amorphous InGaZnO4, Zn atom (neighbours O at 1.96, 1.97, 1.97 and 2.38 Å; nearest metal In at 3.04 Å; 2.77 Å from the defect) at an O vacancy (charge +2; the missing O was bonded to 1 Ga and 2 Zn; nearest metals Zn at 2.2 Å, Ga at 2.5 Å, Zn at 2.8 Å, Ga at 3.1 Å and Ga at 3.5 Å)
functional: HSE06 on r²SCAN geometries
remark: such values missed their lab check; a learned potential made the glass
⁶⁷Zn quadrupolar coupling constant C_Q: 45.4 MHz
η (EFG): 0.33

CHCHO* → HCO* + CH* on Ru(0001)
functional: non-spin-polarized r²SCAN+rVV10//rev-vdW-DF2
remark: the same calculation in rev-vdW-DF2 missed its lab check; these minima needn't be the lowest
forward E_b with the local minimum just ahead of the TS on the path as initial state: 0.393 eV
E_a,rev from the local minimum directly following the TS: 0.665 eV

amorphous HfO2 with 6.7 OH/nm², reaction [C4H10O3P]H* + Hf(NEtMe)4 → [C4H10O3P]Hf(NEtMe)3* + HNEtMe (Hf(NEtMe)4 = tetrakis(ethylmethylamido)hafnium) at a full inhibitor layer of butylphosphonic acid (bound by BuPO3H2 + OH* → PC4H10O3* + H2O; 3.3 per nm²), 1.19 nm² cell, gas at 10 Pa
functional: transition-state theory on optB88-vdW//r²SCAN+rVV10
remark: not checked against measurements; from a constrained structure, not a true saddle; one patch of a glass that a learned potential made; with estimated vibrations
activation energy for reaction out of the adsorbed state from the Arrhenius equation at 250 °C: 0.49 eV
log10[k(250 °C)/s⁻¹] for the adsorbed precursor state reacting: 4.6
log10(k_rev/s⁻¹) at 250 °C: 3.1
log10 of the reaction probability per surface collision at 250 °C: -6.2

the reaction tmm* + O* → CH2C(CH)CH2* + OH* on Mo(111), tmm: trimethylenemethane
functional: r²SCAN+rVV10//rev-vdW-DF2
remark: not checked against measurements
ΔE_rxn (species adsorbed separately): 0.60 eV